Relaxed structures from a DFT study of interstitial Pt inside the layer in free-standing monolayer 2H-MoTe2

They can include metastable forms and reference structures, such as a clean host or a free molecule. Learned potentials proposed many of the starting structures, and made any amorphous part.

A slab (Mo36PtTe72, charge +1, net moment 1 μB), relaxed in r2SCAN+rVV10:
109
Lattice="21.2375 0 0 -10.6187 18.3922 0 0 0 20" pbc="T T F"
Te 8.396 17.107 7.789
Te 14.124 2.065 8.347
Te 17.731 2.108 8.343
Te 8.849 11.197 8.346
Te 6.97 14.17 8.281
Te 3.46 14.259 8.331
Te 10.693 14.295 8.336
Te 5.136 17.341 8.276
Te 10.587 2.051 8.425
Te 12.372 5.113 8.403
Te 15.93 5.137 8.394
Te -1.753 5.226 8.389
Te 1.764 5.207 8.423
Te 7.07 8.142 8.426
Te -3.545 8.204 8.408
Te 10.614 8.156 8.402
Te 14.152 8.17 8.39
Te -5.287 11.222 8.407
Te -1.765 11.243 8.411
Te 1.75 11.225 8.41
Te 5.275 11.19 8.378
Te 12.413 11.225 8.394
Te -6.973 14.263 8.392
Te -0.024 14.296 8.41
Te -5.227 17.319 8.422
Te 1.71 17.366 8.379
Te 7.027 2.033 8.497
Te -0.054 2.116 8.496
Te 5.274 5.069 8.497
Te 8.819 5.091 8.451
Te -0.003 8.205 8.453
Te 3.541 8.166 8.456
Te -3.515 14.289 8.453
Te -8.81 17.289 8.493
Te -1.776 17.377 8.456
Te 3.423 1.978 8.706
Pt 10.028 18.048 9.522
Mo 8.761 15.377 9.937
Mo 7.076 18.277 9.938
Mo 14.117 0.018 10.141
Mo 15.908 3.048 10.135
Mo 7.074 12.212 10.141
Mo 10.592 12.253 10.134
Mo 5.247 15.293 10.075
Mo 10.628 0.007 10.22
Mo 12.388 3.065 10.191
Mo -1.801 3.266 10.222
Mo 10.611 6.126 10.212
Mo 14.15 6.137 10.19
Mo -3.531 6.168 10.202
Mo -1.788 9.228 10.225
Mo 1.775 9.217 10.238
Mo 5.319 9.201 10.219
Mo 8.85 9.195 10.191
Mo 12.389 9.183 10.19
Mo 15.91 9.188 10.202
Mo -7.044 12.25 10.201
Mo -3.523 12.231 10.224
Mo -0.003 12.261 10.215
Mo 3.53 12.262 10.178
Mo -8.703 15.203 10.22
Mo -1.75 15.321 10.238
Mo 1.765 15.318 10.178
Mo 8.837 3.049 10.253
Mo 5.315 3.069 10.336
Mo 3.523 6.148 10.286
Mo 7.059 6.128 10.253
Mo 0.001 6.175 10.271
Mo -5.272 15.309 10.27
Mo -3.533 18.37 10.286
Mo 1.685 3.418 10.389
Mo -6.816 18.145 10.389
Mo 1.459 0.843 10.494
Te 8.88 17.387 11.738
Te 17.715 1.942 11.84
Te 7.087 14.336 11.83
Te 10.541 14.365 11.846
Te 5.339 17.36 11.835
Te 10.648 2.048 12.019
Te 14.176 2.035 11.965
Te 8.858 5.114 12.029
Te 12.394 5.104 11.993
Te 15.924 5.077 11.957
Te -3.568 8.195 12.01
Te -0.019 8.246 12.035
Te 3.562 8.234 12.042
Te 7.097 8.197 12.018
Te 10.618 8.18 11.994
Te 14.142 8.164 11.998
Te -5.307 11.207 12.01
Te -1.758 11.248 12.033
Te 1.785 11.271 12.011
Te 5.32 11.268 11.982
Te 8.85 11.258 11.965
Te 12.358 11.251 11.955
Te -3.489 14.254 12.035
Te 0.034 14.303 12.012
Te 3.557 14.315 11.954
Te -1.707 17.361 12.042
Te 1.801 17.365 11.981
Te 3.501 2.022 12.107
Te 7.104 2.033 12.088
Te 5.312 5.136 12.089
Te -1.814 5.219 12.072
Te -7.011 14.215 12.066
Te -0.069 2.296 12.196
Te 1.774 5.323 12.211
Te -8.665 17.186 12.196
Te -5.122 17.268 12.211

A slab (Mo36PtTe72, charge +2, net moment 2 μB), relaxed in HSE06:
109
Lattice="21.0747 0 0 -10.5374 18.2512 0 0 0 20" pbc="T T F"
Te -1.719 5.237 8.138
Te 15.809 5.252 8.11
Te 10.609 14.154 8.149
Te 1.578 17.142 8.099
Te -8.648 17.191 8.113
Te 3.539 2.024 8.217
Te 7.035 2.037 8.198
Te 10.539 2.012 8.208
Te 17.585 2.281 8.16
Te 1.777 5.096 8.21
Te 5.281 5.074 8.213
Te 8.793 5.066 8.219
Te 12.308 5.061 8.213
Te 3.531 8.115 8.2
Te 7.032 8.107 8.207
Te 10.532 8.102 8.198
Te 14.028 8.148 8.218
Te -3.502 8.176 8.217
Te 0.029 8.158 8.208
Te 1.747 11.14 8.202
Te 5.258 11.137 8.207
Te 8.789 11.143 8.225
Te 12.294 11.143 8.202
Te -5.27 11.163 8.197
Te -1.77 11.164 8.198
Te 3.42 14.141 8.183
Te -7.007 14.179 8.231
Te -3.524 14.185 8.197
Te -0.054 14.152 8.206
Te 7.002 14.171 8.222
Te 5.116 17.121 8.207
Te -5.241 17.235 8.203
Te -1.798 17.227 8.216
Te 14.11 1.966 8.303
Te 0.018 2.052 8.276
Te 8.925 17.135 8.317
Mo 7.015 0.02 10
Pt 18.657 0.655 9.998
Mo 16.071 0.83 9.999
Mo 5.294 3.04 10
Mo 8.791 3.024 10
Mo 12.277 3.036 10
Mo 1.802 3.075 10
Mo -1.743 3.353 9.999
Mo 15.842 3.414 9.999
Mo -3.493 6.131 10
Mo 0.006 6.133 10
Mo 3.524 6.103 10
Mo 7.035 6.087 10
Mo 10.562 6.086 10
Mo 14.069 6.104 10
Mo 1.786 9.133 10
Mo 5.273 9.119 10
Mo 8.792 9.107 10.001
Mo 12.263 9.132 10.001
Mo -5.276 9.158 10
Mo -1.736 9.162 10
Mo -0.018 12.14 10
Mo 3.487 12.149 10
Mo 7.008 12.142 10.001
Mo 14.051 12.137 10.001
Mo -3.524 12.17 10.001
Mo 10.568 12.181 10.001
Mo 8.882 15.007 10
Mo 5.152 15.08 10
Mo -8.779 15.228 10
Mo -5.245 15.213 10.001
Mo -1.788 15.187 10
Mo 1.68 15.188 10
Mo 3.191 17.972 10
Mo -10.219 18.149 10
Mo -7.003 18.216 10
Mo -0.024 18.224 10
Te 14.11 1.966 11.696
Te 0.018 2.052 11.724
Te 8.924 17.136 11.682
Te 3.538 2.024 11.783
Te 7.035 2.037 11.803
Te 10.54 2.012 11.792
Te 17.585 2.282 11.838
Te 1.776 5.096 11.79
Te 5.281 5.074 11.788
Te 8.793 5.066 11.781
Te 12.308 5.061 11.787
Te 3.531 8.114 11.801
Te 7.032 8.107 11.794
Te 10.532 8.102 11.803
Te 14.028 8.147 11.783
Te -3.502 8.175 11.783
Te 0.029 8.158 11.793
Te 1.747 11.14 11.799
Te 5.258 11.137 11.793
Te 8.789 11.143 11.777
Te 12.294 11.143 11.8
Te -5.27 11.163 11.805
Te -1.769 11.164 11.803
Te 3.42 14.141 11.817
Te -7.007 14.18 11.77
Te -3.524 14.185 11.805
Te -0.054 14.152 11.794
Te 7.002 14.172 11.778
Te 5.116 17.122 11.792
Te -5.241 17.235 11.798
Te -1.798 17.227 11.785
Te -1.719 5.236 11.861
Te 15.809 5.251 11.889
Te 10.609 14.154 11.852
Te 1.578 17.142 11.901
Te -8.648 17.191 11.888

A slab (Mo36PtTe72, charge +2), relaxed in HSE06:
109
Lattice="21.0747 0 0 -10.5374 18.2512 0 0 0 20" pbc="T T F"
Te -1.714 5.195 8.146
Te 15.812 5.222 8.112
Te 1.531 17.135 8.093
Te -8.625 17.203 8.137
Te 3.555 2.036 8.213
Te 7.035 2.04 8.199
Te 10.526 2.014 8.207
Te 17.59 2.237 8.172
Te 1.792 5.101 8.206
Te 5.287 5.088 8.213
Te 8.79 5.077 8.219
Te 12.303 5.062 8.214
Te -3.499 8.149 8.219
Te 0.037 8.142 8.212
Te 3.54 8.131 8.198
Te 7.033 8.126 8.205
Te 10.528 8.114 8.2
Te 14.029 8.135 8.219
Te -5.271 11.146 8.198
Te -1.769 11.144 8.2
Te 1.754 11.148 8.203
Te 12.294 11.146 8.203
Te 5.272 11.169 8.209
Te 8.777 11.167 8.222
Te -0.077 14.134 8.192
Te -6.995 14.17 8.217
Te -3.531 14.169 8.196
Te 3.421 14.176 8.229
Te 7.01 14.22 8.193
Te 10.609 14.165 8.185
Te 5.048 17.139 8.163
Te -5.235 17.228 8.199
Te -1.813 17.215 8.217
Te 14.084 1.955 8.305
Te 0.049 2.055 8.271
Te 8.973 17.15 8.271
Mo 7.01 0.016 10
Pt 18.608 0.568 10
Mo 16.026 0.792 10
Mo 8.787 3.033 10
Mo 12.264 3.034 10
Mo 1.825 3.088 10
Mo 5.301 3.053 10
Mo -1.726 3.298 10
Mo 15.832 3.378 10
Mo -3.492 6.099 10
Mo 0.016 6.111 10
Mo 3.531 6.119 10
Mo 7.038 6.104 10
Mo 10.559 6.094 10
Mo 14.072 6.088 10
Mo -5.274 9.139 10
Mo -1.734 9.14 10
Mo 1.792 9.137 10
Mo 5.28 9.143 10
Mo 8.786 9.13 10
Mo 12.266 9.133 10
Mo -0.021 12.136 10
Mo 14.056 12.139 10
Mo -3.525 12.153 10
Mo 3.497 12.157 10
Mo 7.014 12.204 10
Mo 10.559 12.178 10
Mo 8.84 15.079 10
Mo -8.733 15.224 10
Mo -5.248 15.202 10
Mo -1.797 15.167 10
Mo 1.612 15.194 10
Mo 5.218 15.153 10
Mo 3.157 17.942 10
Mo -10.26 18.152 10
Mo -6.972 18.231 10
Mo -0.046 18.225 10
Te 14.084 1.955 11.695
Te 0.049 2.055 11.729
Te 8.973 17.15 11.728
Te 3.555 2.036 11.787
Te 7.035 2.04 11.801
Te 10.526 2.014 11.793
Te 17.591 2.237 11.828
Te 1.792 5.101 11.794
Te 5.287 5.088 11.787
Te 8.79 5.077 11.781
Te 12.303 5.061 11.786
Te -3.499 8.148 11.781
Te 0.037 8.142 11.788
Te 3.54 8.131 11.802
Te 7.033 8.126 11.795
Te 10.528 8.114 11.8
Te 14.029 8.134 11.781
Te -5.271 11.146 11.803
Te -1.769 11.144 11.8
Te 1.754 11.148 11.797
Te 12.294 11.146 11.797
Te 5.272 11.169 11.791
Te 8.777 11.168 11.778
Te -0.077 14.134 11.808
Te -6.995 14.17 11.783
Te -3.531 14.169 11.804
Te 3.421 14.176 11.771
Te 7.01 14.22 11.806
Te 10.609 14.165 11.815
Te 5.048 17.139 11.837
Te -5.235 17.228 11.801
Te -1.813 17.215 11.783
Te -1.714 5.195 11.854
Te 15.812 5.221 11.887
Te 1.531 17.135 11.907
Te -8.625 17.203 11.863

A slab (Mo36PtTe72, charge +2), relaxed in HSE06:
109
Lattice="21.0747 0 0 -10.5374 18.2512 0 0 0 20" pbc="T T F"
Te -1.719 5.239 8.137
Te 15.809 5.253 8.11
Te 1.577 17.143 8.1
Te -8.646 17.192 8.113
Te 3.539 2.025 8.216
Te 7.035 2.038 8.198
Te 10.54 2.013 8.209
Te 17.585 2.284 8.16
Te 1.776 5.096 8.211
Te 5.281 5.075 8.213
Te 8.793 5.068 8.219
Te 12.309 5.062 8.213
Te 3.532 8.115 8.199
Te 7.032 8.108 8.206
Te 10.532 8.103 8.198
Te 14.027 8.149 8.218
Te -3.501 8.177 8.216
Te 0.03 8.159 8.208
Te 1.748 11.142 8.201
Te 5.259 11.138 8.207
Te 8.788 11.145 8.225
Te 12.295 11.144 8.2
Te -5.27 11.164 8.196
Te -1.769 11.165 8.198
Te 3.421 14.144 8.185
Te -7.006 14.18 8.231
Te -3.524 14.185 8.196
Te -0.055 14.152 8.205
Te 7.003 14.172 8.217
Te 10.608 14.156 8.152
Te 5.115 17.123 8.209
Te -5.24 17.235 8.202
Te -1.798 17.227 8.216
Te 14.112 1.968 8.302
Te 0.016 2.052 8.276
Te 8.924 17.136 8.317
Mo 7.014 0.021 10
Pt 18.658 0.658 9.999
Mo 16.073 0.833 9.999
Mo 5.294 3.041 10
Mo 8.791 3.025 10
Mo 12.279 3.036 10
Mo 1.801 3.073 10
Mo -1.742 3.355 10
Mo 15.843 3.417 10
Mo -3.493 6.132 10
Mo 0.006 6.134 10
Mo 3.524 6.104 10
Mo 7.035 6.088 10
Mo 10.563 6.087 10
Mo 14.069 6.105 10
Mo 1.787 9.134 10
Mo 5.274 9.12 10
Mo 8.792 9.108 10
Mo 12.262 9.134 10
Mo -5.275 9.158 10
Mo -1.736 9.162 10
Mo -0.017 12.141 10
Mo 7.008 12.147 10
Mo 14.052 12.137 10
Mo -3.524 12.17 10
Mo 3.487 12.151 10
Mo 10.569 12.181 10
Mo 8.873 15.008 10
Mo 5.16 15.077 10
Mo -8.777 15.23 10
Mo -5.244 15.213 10
Mo -1.788 15.186 10
Mo 1.677 15.189 10
Mo 3.191 17.974 10
Mo -10.219 18.15 10
Mo -7.001 18.218 10
Mo -0.025 18.225 10
Te 14.112 1.968 11.697
Te 0.015 2.052 11.724
Te 8.923 17.137 11.682
Te 3.538 2.025 11.784
Te 7.035 2.038 11.802
Te 10.54 2.013 11.791
Te 17.585 2.284 11.838
Te 1.776 5.096 11.789
Te 5.281 5.075 11.788
Te 8.793 5.068 11.781
Te 12.309 5.062 11.787
Te 3.532 8.115 11.801
Te 7.032 8.108 11.794
Te 10.532 8.103 11.803
Te 14.028 8.149 11.782
Te -3.501 8.177 11.783
Te 0.03 8.159 11.792
Te 1.748 11.142 11.799
Te 5.258 11.138 11.793
Te 8.788 11.145 11.775
Te 12.295 11.144 11.8
Te -5.27 11.163 11.804
Te -1.769 11.164 11.802
Te 3.421 14.144 11.815
Te -7.007 14.18 11.77
Te -3.524 14.185 11.805
Te -0.055 14.152 11.795
Te 7.002 14.172 11.783
Te 10.608 14.156 11.848
Te 5.115 17.123 11.79
Te -5.24 17.235 11.798
Te -1.798 17.227 11.785
Te -1.719 5.238 11.862
Te 15.809 5.253 11.89
Te 1.577 17.143 11.9
Te -8.646 17.192 11.887

A slab (Mo36PtTe72, charge +1, net moment 3 μB), relaxed in HSE06:
109
Lattice="21.0747 0 0 -10.5374 18.2512 0 0 0 20" pbc="T T F"
Te -1.714 5.219 8.147
Te 15.808 5.24 8.117
Te 10.661 14.136 8.113
Te 1.548 17.134 8.107
Te -8.636 17.185 8.119
Te 3.545 2.027 8.218
Te 7.035 2.042 8.201
Te 10.533 2.015 8.21
Te 17.591 2.276 8.173
Te 1.782 5.099 8.213
Te 5.285 5.085 8.213
Te 8.792 5.076 8.22
Te 12.307 5.063 8.217
Te 3.533 8.126 8.201
Te 7.033 8.129 8.215
Te 10.533 8.109 8.199
Te 14.035 8.141 8.214
Te -3.501 8.163 8.217
Te 0.027 8.15 8.205
Te 1.74 11.137 8.208
Te 12.307 11.132 8.204
Te -5.266 11.151 8.195
Te -1.774 11.151 8.198
Te 5.26 11.167 8.21
Te 8.794 11.168 8.225
Te -0.08 14.141 8.2
Te 3.375 14.137 8.157
Te -6.988 14.17 8.227
Te -3.529 14.172 8.194
Te 5.084 17.124 8.202
Te -5.239 17.232 8.202
Te -1.812 17.221 8.216
Te 0.033 2.042 8.273
Te 14.096 1.958 8.304
Te 7.005 14.234 8.274
Te 8.942 17.118 8.323
Mo 7.009 0.02 10
Pt 18.625 0.61 10
Mo 16.056 0.81 10
Mo 5.296 3.049 10
Mo 8.789 3.033 10
Mo 12.274 3.035 10
Mo 1.811 3.075 10
Mo -1.724 3.32 10
Mo 15.831 3.39 10
Mo -3.493 6.125 10
Mo 0.01 6.132 10
Mo 3.53 6.112 10
Mo 7.036 6.098 10
Mo 10.559 6.093 10
Mo 14.071 6.107 10
Mo -5.273 9.148 10
Mo -1.737 9.15 10
Mo 1.777 9.125 10
Mo 5.267 9.141 10
Mo 8.802 9.128 10
Mo 12.276 9.121 10
Mo -0.033 12.135 10
Mo 14.066 12.13 10
Mo -3.526 12.158 10
Mo 3.472 12.162 10
Mo 7.015 12.151 10
Mo 10.591 12.184 10
Mo 9.009 14.988 10
Mo 5.045 15.089 10
Mo -8.748 15.214 10
Mo -5.238 15.206 10
Mo -1.805 15.175 10
Mo 1.632 15.177 10
Mo 3.169 17.971 10
Mo -10.212 18.148 10
Mo -6.991 18.219 10
Mo -0.049 18.225 10
Te 0.033 2.042 11.727
Te 14.096 1.958 11.696
Te 7.005 14.234 11.725
Te 8.942 17.118 11.676
Te 3.545 2.027 11.782
Te 7.035 2.042 11.799
Te 10.533 2.015 11.79
Te 17.591 2.276 11.827
Te 1.782 5.099 11.787
Te 5.285 5.085 11.787
Te 8.791 5.076 11.78
Te 12.307 5.063 11.783
Te 3.533 8.126 11.799
Te 7.033 8.129 11.785
Te 10.533 8.109 11.801
Te 14.035 8.141 11.786
Te -3.501 8.162 11.783
Te 0.027 8.15 11.795
Te 1.74 11.137 11.792
Te 12.307 11.132 11.796
Te -5.266 11.151 11.805
Te -1.774 11.151 11.802
Te 5.26 11.167 11.79
Te 8.794 11.168 11.775
Te -0.08 14.141 11.8
Te 3.375 14.137 11.843
Te -6.988 14.17 11.773
Te -3.529 14.172 11.806
Te 5.084 17.124 11.798
Te -5.239 17.232 11.798
Te -1.812 17.221 11.784
Te -1.714 5.219 11.853
Te 15.808 5.24 11.883
Te 10.661 14.136 11.887
Te 1.548 17.134 11.893
Te -8.637 17.185 11.881

A slab (Mo36PtTe72, charge +1, net moment 1 μB), relaxed in HSE06:
109
Lattice="21.0747 0 0 -10.5374 18.2512 0 0 0 20" pbc="T T F"
Te 15.812 5.24 8.114
Te 1.567 17.134 8.101
Te -8.655 17.201 8.14
Te 3.545 2.021 8.226
Te 7.036 2.032 8.202
Te 10.54 2.007 8.208
Te 17.592 2.263 8.168
Te 1.781 5.105 8.213
Te 5.283 5.074 8.21
Te 8.793 5.065 8.222
Te 12.31 5.058 8.216
Te -1.713 5.222 8.154
Te 3.531 8.118 8.205
Te 7.032 8.11 8.209
Te 10.533 8.103 8.2
Te 14.031 8.144 8.22
Te -3.499 8.167 8.22
Te 0.028 8.161 8.2
Te 1.744 11.14 8.201
Te 5.257 11.143 8.207
Te 8.786 11.149 8.227
Te 12.296 11.145 8.203
Te -5.271 11.159 8.196
Te -1.771 11.159 8.2
Te -0.061 14.145 8.201
Te 3.414 14.141 8.189
Te -7.006 14.182 8.231
Te -3.525 14.178 8.196
Te 7.004 14.179 8.218
Te 10.604 14.159 8.157
Te 5.103 17.116 8.208
Te -5.235 17.225 8.193
Te -1.801 17.219 8.217
Te 14.107 1.959 8.303
Te 0.046 2.069 8.265
Te 8.913 17.146 8.309
Mo 7.011 0.008 10
Pt 18.636 0.638 10
Mo 16.062 0.821 10
Mo 5.304 3.046 10
Mo 8.796 3.019 10
Mo 12.275 3.029 10
Mo 1.807 3.086 10
Mo -1.713 3.321 10
Mo 15.84 3.401 10.001
Mo -3.498 6.126 10
Mo 3.535 6.106 10
Mo 7.033 6.088 10
Mo 10.563 6.086 10
Mo 14.071 6.101 10
Mo 0.012 6.157 10
Mo 1.777 9.136 10
Mo 5.276 9.128 10
Mo 8.792 9.109 10
Mo 12.265 9.132 10
Mo -5.273 9.156 10
Mo -1.731 9.158 10
Mo -0.02 12.14 10
Mo 3.482 12.145 10
Mo 14.056 12.138 10
Mo -3.526 12.164 10
Mo 7.003 12.152 10
Mo 10.568 12.181 10
Mo 8.866 15.023 10
Mo 5.156 15.077 10
Mo -8.774 15.219 10
Mo -5.238 15.212 10
Mo -1.789 15.176 10
Mo 1.66 15.182 10
Mo 3.179 17.963 10
Mo -10.262 18.183 10
Mo -6.97 18.199 10
Mo -0.03 18.22 10
Te 14.106 1.959 11.698
Te 0.047 2.069 11.735
Te 8.913 17.145 11.691
Te 3.545 2.021 11.773
Te 7.036 2.032 11.798
Te 10.539 2.007 11.792
Te 17.592 2.262 11.834
Te 1.781 5.105 11.786
Te 5.283 5.074 11.789
Te 8.793 5.065 11.777
Te 12.31 5.058 11.784
Te -1.713 5.222 11.847
Te 3.531 8.118 11.795
Te 7.032 8.11 11.791
Te 10.533 8.103 11.8
Te 14.031 8.144 11.78
Te -3.499 8.167 11.78
Te 0.028 8.161 11.8
Te 1.744 11.14 11.798
Te 5.257 11.143 11.793
Te 8.786 11.149 11.772
Te 12.296 11.145 11.796
Te -5.271 11.159 11.804
Te -1.771 11.159 11.799
Te -0.061 14.145 11.798
Te 3.414 14.141 11.811
Te -7.006 14.182 11.768
Te -3.525 14.178 11.803
Te 7.004 14.179 11.782
Te 10.604 14.159 11.843
Te 5.103 17.115 11.792
Te -5.235 17.225 11.807
Te -1.801 17.219 11.782
Te 15.812 5.24 11.887
Te 1.567 17.134 11.899
Te -8.655 17.201 11.859

A slab (Mo36PtTe72), relaxed in HSE06:
109
Lattice="21.0747 0 0 -10.5374 18.2512 0 0 0 20" pbc="T T F"
Te -1.711 5.248 8.149
Te 15.809 5.254 8.118
Te 1.589 17.138 8.103
Te -8.67 17.199 8.133
Te 3.539 2.017 8.231
Te 7.038 2.03 8.201
Te 10.549 2.01 8.21
Te 17.6 2.303 8.17
Te 1.771 5.104 8.215
Te 5.278 5.07 8.214
Te 8.795 5.063 8.228
Te 12.315 5.06 8.215
Te 3.524 8.118 8.213
Te 7.031 8.104 8.205
Te 10.536 8.103 8.203
Te -3.499 8.18 8.218
Te 0.027 8.176 8.199
Te 14.032 8.155 8.221
Te 1.741 11.148 8.192
Te 5.249 11.131 8.211
Te 8.791 11.145 8.244
Te 12.301 11.147 8.194
Te -5.27 11.166 8.197
Te -1.771 11.169 8.205
Te -0.056 14.148 8.198
Te 7.002 14.133 8.183
Te -7.014 14.184 8.238
Te -3.526 14.183 8.194
Te 3.444 14.155 8.23
Te 10.582 14.166 8.177
Te 5.162 17.123 8.216
Te -5.24 17.226 8.197
Te -1.79 17.219 8.227
Te 14.114 1.955 8.306
Te 0.039 2.058 8.27
Te 8.854 17.136 8.339
Mo 7.012 0.011 10
Pt 18.662 0.689 9.999
Mo 16.09 0.835 9.999
Mo 5.306 3.042 10
Mo 8.798 3.014 10
Mo 12.284 3.034 10
Mo 1.799 3.082 10
Mo -1.699 3.356 10
Mo 15.834 3.41 10
Mo -3.498 6.146 10
Mo 3.526 6.099 10
Mo 7.03 6.086 10
Mo 10.57 6.084 10
Mo 14.066 6.114 10
Mo 0.009 6.177 10
Mo 5.282 9.114 10
Mo 8.788 9.091 10
Mo 12.269 9.144 10
Mo -5.269 9.165 10
Mo -1.734 9.166 10
Mo 1.767 9.152 10
Mo -0.014 12.146 10
Mo 3.467 12.123 10
Mo 14.052 12.132 10
Mo -3.529 12.175 10
Mo 6.99 12.152 10
Mo 10.596 12.173 10
Mo 8.791 14.984 10
Mo 5.259 15.079 10
Mo -8.778 15.234 10
Mo -5.237 15.211 10
Mo -1.787 15.167 10
Mo 1.643 15.197 10
Mo 3.217 17.953 10
Mo -10.27 18.164 10
Mo -6.984 18.192 10
Mo -0.011 18.226 10
Te 14.114 1.955 11.693
Te 0.039 2.058 11.729
Te 8.854 17.137 11.659
Te 3.539 2.017 11.769
Te 7.038 2.03 11.799
Te 10.549 2.01 11.79
Te 17.6 2.303 11.829
Te 1.771 5.104 11.784
Te 5.278 5.07 11.786
Te 8.795 5.063 11.773
Te 12.315 5.06 11.785
Te 3.524 8.118 11.787
Te 7.031 8.104 11.795
Te 10.536 8.103 11.797
Te -3.499 8.18 11.782
Te 0.027 8.175 11.801
Te 14.032 8.155 11.779
Te 1.741 11.148 11.808
Te 5.249 11.131 11.789
Te 8.791 11.145 11.756
Te 12.3 11.147 11.806
Te -5.27 11.166 11.804
Te -1.771 11.169 11.795
Te -0.056 14.148 11.802
Te 7.001 14.133 11.816
Te -7.014 14.184 11.762
Te -3.526 14.184 11.806
Te 3.444 14.156 11.77
Te 10.582 14.166 11.823
Te 5.162 17.124 11.783
Te -5.24 17.226 11.803
Te -1.79 17.22 11.773
Te -1.711 5.247 11.85
Te 15.809 5.254 11.882
Te 1.589 17.138 11.897
Te -8.67 17.199 11.867

A slab (Mo36PtTe72), relaxed in HSE06:
109
Lattice="21.0747 0 0 -10.5374 18.2512 0 0 0 20" pbc="T T F"
Te 0.264 2.178 8.049
Te 17.302 2.175 8.049
Te -1.754 5.301 8.142
Te 8.781 16.933 8.05
Te -8.578 17.119 8.142
Te 5.068 17.118 8.142
Te 3.615 2.013 8.293
Te 7.06 2.027 8.35
Te 10.504 2.027 8.35
Te 13.95 2.013 8.293
Te 1.798 5.162 8.293
Te 15.768 5.162 8.292
Te 14.033 8.139 8.349
Te -3.529 8.183 8.335
Te 0.019 8.183 8.335
Te 5.254 11.122 8.35
Te 12.311 11.122 8.349
Te -1.755 11.176 8.349
Te -6.969 14.142 8.334
Te 3.459 14.141 8.335
Te 6.965 14.112 8.293
Te 10.6 14.112 8.292
Te -3.491 14.182 8.349
Te -0.02 14.181 8.349
Te -5.195 17.214 8.334
Te 1.684 17.214 8.335
Te 5.289 5.079 8.365
Te 8.782 5.073 8.374
Te 12.275 5.079 8.364
Te 3.532 8.139 8.35
Te 7.031 8.107 8.374
Te 10.534 8.107 8.373
Te 8.782 11.129 8.365
Te -5.258 11.157 8.353
Te 1.748 11.157 8.354
Te -1.755 17.225 8.354
Pt 19.321 1.013 9.16
Mo -1.753 3.377 9.92
Mo -10.244 18.082 9.92
Mo 6.735 18.08 9.92
Mo 1.861 3.099 10.024
Mo 15.704 3.1 10.023
Mo 8.783 15.087 10.024
Mo 7.05 0.005 10.143
Mo 10.514 0.004 10.143
Mo 5.301 3.023 10.129
Mo 12.263 3.024 10.129
Mo -3.486 6.118 10.07
Mo -0.024 6.118 10.07
Mo 3.515 6.117 10.129
Mo 14.05 6.117 10.128
Mo 1.775 9.142 10.144
Mo 15.789 9.143 10.143
Mo -1.755 9.155 10.129
Mo 3.507 12.141 10.144
Mo 6.996 12.147 10.129
Mo 10.569 12.147 10.129
Mo 14.058 12.141 10.143
Mo -3.506 12.169 10.15
Mo -8.737 15.212 10.07
Mo -5.24 15.192 10.129
Mo -1.755 15.201 10.15
Mo 1.73 15.192 10.129
Mo 5.226 15.211 10.07
Mo -7.005 18.209 10.07
Mo 3.495 18.209 10.07
Mo 8.782 3.042 10.159
Mo 7.031 6.085 10.16
Mo 10.533 6.085 10.16
Mo 5.272 9.123 10.159
Mo 8.782 9.117 10.16
Mo 12.293 9.123 10.158
Mo -0.004 12.169 10.15
Te -0.01 2.019 11.616
Te 17.576 2.019 11.616
Te 8.783 17.249 11.616
Te 3.498 2.012 11.863
Te 7.028 2.024 11.944
Te 10.536 2.024 11.944
Te 14.067 2.013 11.863
Te -1.755 5.117 11.906
Te 1.738 5.061 11.863
Te 5.257 5.06 11.919
Te 12.308 5.06 11.919
Te 15.827 5.061 11.863
Te -3.513 8.111 11.898
Te 0.003 8.111 11.898
Te 3.513 8.113 11.944
Te 14.052 8.113 11.943
Te -5.263 11.154 11.941
Te -1.755 11.154 11.939
Te 1.753 11.154 11.942
Te 5.267 11.151 11.944
Te 8.783 11.167 11.919
Te 12.298 11.151 11.943
Te -7.023 14.192 11.897
Te -3.51 14.193 11.939
Te -0.001 14.193 11.94
Te 3.513 14.192 11.898
Te 7.023 14.214 11.863
Te 10.543 14.214 11.863
Te -8.737 17.211 11.906
Te -5.266 17.236 11.898
Te -1.755 17.23 11.941
Te 1.755 17.236 11.898
Te 5.228 17.211 11.906
Te 8.782 5.069 11.951
Te 7.027 8.109 11.951
Te 10.538 8.11 11.951
